First-principles data

RbFeCl3 (space group C2/c) was studied in r²SCAN+U shifted to the HSE06 gap, where its static index of refraction (electronic only) equals 1.73, its ion-clamped dielectric constant equals 2.99, its refractive index at 589 nm equals 1.76, its zero-frequency electronic birefringence Δn(0) equals 0.041, its Δn(589 nm) equals 0.048 and its Abbe number Vd equals 36. Within r²SCAN+U shifted to the HSE06 gap, Ra2UZrO6 (space group Fm-3m) is found to have a static index of refraction (electronic only) of 2.09, an ion-clamped dielectric constant of 4.37, a refractive index at 589 nm of 2.19, a direct absorption edge (α = 1 μm⁻¹) of 2.33 eV, a calculated offset of the absorption onset above the band gap of 0.01 eV and a direct absorption edge (α = 10 μm⁻¹) of 5.49 eV. Cs3BiPa2O9 (space group P-3m1) was studied in r²SCAN shifted to the HSE06 gap with spin–orbit coupling, where its static index of refraction (electronic only) equals 2.22, its ion-clamped dielectric constant equals 4.94, its refractive index at 589 nm equals 2.39, its zero-frequency electronic birefringence Δn(0) equals 0.008, its Δn(589 nm) equals 0.011 and its direct absorption edge (α = 1 μm⁻¹) equals 2.64 eV. Zn3TeS2 (space group Cc) was studied in r²SCAN shifted to the HSE06 gap, where its static index of refraction (electronic only) equals 2.47, its ion-clamped dielectric constant equals 6.09, its refractive index at 589 nm equals 2.62, its zero-frequency electronic birefringence Δn(0) equals 0.007, its Δn(589 nm) equals 0.017 and its direct absorption edge (α = 1 μm⁻¹) equals 2.74 eV. Within r²SCAN+rVV10 shifted to the HSE06 gap, Rb2KLiTe2 (space group Ibam) is found to have a static index of refraction (electronic only) of 2.02, an ion-clamped dielectric constant of 4.07, a refractive index at 589 nm of 2.15, a zero-frequency electronic birefringence Δn(0) of 0.020, a Δn(589 nm) of 0.033 and an Abbe number Vd of 9.3. Within r²SCAN+rVV10 shifted to the HSE06 gap, C16H12N6O2 (space group P21/c) is found to have a static index of refraction (electronic only) of 1.80, an ion-clamped dielectric constant of 3.24, a refractive index at 589 nm of 1.85, a zero-frequency electronic birefringence Δn(0) of 0.143, a Δn(589 nm) of 0.159 and an Abbe number Vd of 23. Ca2CrNb2O8 (space group P-1) was studied in r²SCAN+U shifted to the HSE06 gap, where its static index of refraction (electronic only) equals 2.11, its ion-clamped dielectric constant equals 4.47, its refractive index at 589 nm equals 2.20, its zero-frequency electronic birefringence Δn(0) equals 0.101, its Δn(589 nm) equals 0.117 and its Abbe number Vd equals 14. wurtz-stannite Ag2MnSnS4 was studied in r²SCAN shifted to the HSE06 gap, where its static index of refraction (electronic only) equals 2.48, its ion-clamped dielectric constant equals 6.16, its refractive index at 589 nm equals 2.74, its zero-frequency electronic birefringence Δn(0) equals 0.075, its Δn(589 nm) equals 0.140 and its direct absorption edge (α = 1 μm⁻¹) equals 1.78 eV. Cs2RbIrO6 (space group Fm-3m) was studied in r²SCAN shifted to the HSE06 gap, where its static index of refraction (electronic only) equals 2.40, its ion-clamped dielectric constant equals 5.76, its refractive index at 589 nm equals 2.71, its direct absorption edge (α = 1 μm⁻¹) equals 1.81 eV, its calculated offset of the absorption onset above the band gap equals 0.25 eV and its direct absorption edge (α = 10 μm⁻¹) equals 2.06 eV. RbIrCdH6 (space group P312) was studied in r²SCAN shifted to the HSE06 gap, where its static index of refraction (electronic only) equals 1.91, its ion-clamped dielectric constant equals 3.63, its refractive index at 589 nm equals 1.96, its zero-frequency electronic birefringence Δn(0) equals 0.141, its Δn(589 nm) equals 0.165 and its Abbe number Vd equals 26. monoclinic Lu4Al2O9 was studied in r²SCAN shifted to the HSE06 gap, where its static index of refraction (electronic only) equals 1.85, its ion-clamped dielectric constant equals 3.41, its refractive index at 589 nm equals 1.87, its zero-frequency electronic birefringence Δn(0) equals 0.019, its Δn(589 nm) equals 0.019 and its Abbe number Vd equals 54. Within r²SCAN shifted to the HSE06 gap, chalcopyrite CdSiAs2 (space group I-42d) is found to have a static index of refraction (electronic only) of 3.27, an ion-clamped dielectric constant of 10.7, a refractive index at 589 nm of 3.92, a zero-frequency electronic birefringence Δn(0) of 0.021, a Δn(589 nm) of 0.002 and a direct absorption edge (α = 1 μm⁻¹) of 1.69 eV. Experimentally, it has an electronic permittivity of 11.6 (in the basal plane).